Simulation summary

compound  system  method  remark  result
non-crystalline In-Ga oxide of metal composition In:Ga = 1:2  In atom (bonded to 6 O at 2.12 to 2.29 Å), quenched sample no. 2, free of defects  r²SCAN  such values missed their lab check, which had only other elements; a learned potential made the glass  nuclear quadrupole interaction constant C_Q(¹¹⁵In) 197 MHz; electric field gradient asymmetry parameter 0.85
amorphous indium gallium zinc oxide with an atomic ratio of In:Ga:Zn = 2:1:1  O atom (neighbours Ga at 1.98 Å (which has 3 O), In at 2.17 Å (5 O), Zn at 2.17 Å (3 O), In at 2.21 Å (6 O); 2.8 Å from the defect) at an O vacancy holding one H (charge 0; as H on metal; the missing O was bonded to 3 In and 1 Zn; nearest metals Ga at 1.7 Å, In at 1.8 Å, In at 2.3 Å, Zn at 2.9 Å and In at 3.6 Å)  HSE06 on r2SCAN geometries  not checked against measurements; a learned potential made the glass; this form is never the stable one in HSE06  ¹⁷O isotropic hfcc -80.0 MHz; ¹⁷O hyperfine principal value (smallest in magnitude) -68.0 MHz; principal ¹⁷O HFCC (middle in magnitude) -68.0 MHz; ¹⁷O hyperfine principal value (largest in magnitude) -103 MHz
Sc-doped tetragonal (P42/nmc) Hf$_{0.5}$Zr$_{0.5}$O$_{2}$ with Sc on 6.25% of cation sites and compensating vacancies on 1.56% of O sites  Hf$_{15}$Zr$_{15}$Sc$_{2}$O$_{63}$ SQS supercell, one configuration, matched to the polar phase's (111) plane at -3% biaxial strain, own lowest-energy orientation  r2SCAN+rVV10  not checked against measurements; the tetragonal cell is distorted, and is tetragonal only on average  calculated E$_{g}$ (counting any defect levels) 4.01 eV
a free-standing (100) film of 6 cation layers cut from polar orthorhombic (Pca21) ZrO2  polar axis c, at +1.5% biaxial strain, bare  one-shot HSE06 on r2SCAN+rVV10 orbitals and geometries  not checked against measurements; it may have no barrier to the lower form; only metastable  surface energy γ (mean of both faces, relative to the equally strained crystal) 1.37 J/m^2; energy with respect to strain-free monoclinic bulk (P21/c) 463.2 meV per cation